Calculated properties

| crystal | space group | case | theory | static frequency of the lowest-lying zone-centre optic mode at room temperature by SCPH with a machine-learning interatomic potential [cm-1] |
|---|---|---|---|---|
| L21 TbCu2In | - | temperature: 300 | PET-OMat, anharmonic (SCPH), static frequency at 300 K, on a structure that the potential relaxed and DFT didn't | 100 |
| Sr16PdSn7O32 | P2/m | temperature: 300 | PET-OMAD, anharmonic (SCPH), static frequency at 300 K, on a structure that the potential relaxed and DFT didn't | 9 |
| Bi4Se5S | C2/m | temperature: 300 | PET-MAD, anharmonic (SCPH), static frequency at 300 K, on a structure that the potential relaxed and DFT didn't | 22 |